DFT results

Calculations on cubic germanium in Fd-3m ([100] tensile deformation with full transverse and shear relaxation) with GGA-PBEsol (remark: not checked against measurements) yield an engineering tensile strain at peak stress of 23.7 %.
With transition-state theory on r2SCAN+rVV10, we obtain for (diethylamino)trimethylsilane adsorbed on clean (110) facet of Mo (surface cell area 1.12 nm², p = 10 Pa) a log10 of the equilibrium fractional coverage by the intact molecule at 250 °C, ignoring reactions of -3.6.
With r2SCAN+rVV10, we obtain for the reaction Hf(OCH3)2* + F* + Si(CH3)3(OCH3)(g) → Hf(OCH3)3* + SiF(CH3)3(g) at a top Hf atom (originally bonded to already come out onto the surface, 6.3 Å from its site, and has 6 F) on fluorinated monoclinic HfO2(-111), with 18.3 F per nm² (in a rebuilt form of the surface, 1.31 nm² cell) (remark: not checked against measurements; includes a rearrangement of the surface; the surface has many rebuilt forms, and lower ones may exist; the surface is metastable, as it has a lower form) a reaction energy of the ligand uptake step of -0.33 eV.
With ωB97M-V//r2SCAN+rVV10, we obtain for the reaction O-H* + Hf(MeCp)2Me(OMe) → O-Hf(MeCp)2(OMe)* + CH4 (Hf(MeCp)2Me(OMe) = methoxo(methyl)bis(methylcyclopentadienyl)hafnium) at a full inhibitor layer of acetylacetone (enol) (bound by Hacac + OH* → C5H7O2* + H2O; 3.3 per nm²) on amorphous HfO2 with 6.7 OH per nm² (1.19 nm² cell) (remark: not checked against measurements; a surface atom is drawn up, over an unknown barrier; one patch of a glass that a learned potential made; the separated products may be too high) a reaction energy to the fully separated products, referenced to the separated reactants of 0.24 eV.